Computed values

1. gaseous MoCp(allyl)(CO)2⁺, doublet, cation of: (allyl)dicarbonyl(cyclopentadienyl)molybdenum: ωB97X-D3(BJ) shortest Mo-C distance (center to ligand) 2.036 Å, longest Mo-C distance (center to ligand) 2.343 Å, C-Mo-C angle 89 degrees, C-Mo-Cp angle 112 degrees, C-Mo-allyl angle 106 degrees, Cp-Mo-allyl angle 125 degrees
2. gas-phase ion-pair formation e⁻ + TiMeF2 → TiF2⁺ + CH3⁻ + e⁻: r²SCAN-D4//ωB97X-D3(BJ) (remark: not checked against measurements) thermochemical threshold energy at 0 K 10.69 eV
3. Mo(110) with adsorbed AlF2: RPBE//rev-vdW-DF2 (remark: the same calculation in rev-vdW-DF2 missed its lab check) formation energy (against Al(s), HF(g) and H2(g)) -3.40 eV
4. gallium(III) nitride, Ga monovacancy, total magnetic moment 2 μB for q = -1 and 1 μB for q = -2: HSE06 + one-dimensional multiphonon theory (remark: the carrier changes its orbital on the way; from an extrapolated curve; other routes probably dominate; such values missed their lab check badly, and real capture can be far faster) direct multiphonon capture cross-section at 300 K (hole capture at charge -2) 2.9e-21 cm², direct multiphonon capture cross-section at 150 K (hole capture at charge -2) 1.2e-21 cm², direct multiphonon capture cross-section at 450 K (hole capture at charge -2) 1.3e-20 cm², direct multiphonon capture coefficient at 300 K (hole capture at charge -2) 2.9e-14 cm³/s, activation energy of the capture cross-section near 300 K (hole capture at charge -2) 0.07 eV
5. Si(100)-2×1 slab with one NH2 on every dimer atom on one side of the row and one H on every dimer atom on the other, reaction N-H* + MgCp2 → N-Mg(C5H5)* + CpH (first ligand exchange), 1.18 nm² surface cell: r²SCAN+rVV10 (remark: its k-points omit Γ, so the gap may be too wide) computed gap of the thin slab with its surface states (before the step) 1.52 eV, computed gap of the thin slab with its surface states (at the transition state) 1.53 eV, computed gap of the thin slab with its surface states (after the step, with any gaseous product gone) 1.51 eV
6. monoclinic hafnia (space group No. 14), substitutional P on the O site, charge 0, spin 1/2, on the O site with 3 Hf at a mean 2.08 Å, about C1 symmetry, nucleus: Hf with 6 O at 2.06 to 2.28 Å and 1 P at 2.45 Å, 2.45 Å from the atom with the most spin: HSE06 (remark: this charge is never the stable one; the isotropic part lacks core polarization) isotropic ¹⁷⁷Hf hyperfine coupling a 75.6 MHz, axial ¹⁷⁷Hf hyperfine coupling b (A∥ = a + 2b) 7.35 MHz
7. gas-phase dissociative ionization e⁻ + Ag(MeCp) → Ag⁺ + MeCp + 2 e⁻: ωB97M-V//ωB97X-D3(BJ) (remark: not checked against measurements) thermochemical threshold energy at 0 K 8.70 eV
8. reduced-density amorphous InGaZnO4 (ρ = 5.53 g cm⁻³), Zn atom (bonded to 4 O; 4.00 Å from the defect) at an O vacancy (charge 0; the missing O was bonded to 2 In and 1 Ga; nearest metals Ga at 1.2 Å, In at 1.8 Å, In at 2.6 Å, Ga at 3.3 Å and Zn at 3.6 Å): LAK on r²SCAN geometries (remark: such values missed their lab check; a learned potential made the glass) quadrupole coupling C_Q of ⁶⁷Zn 36.2 MHz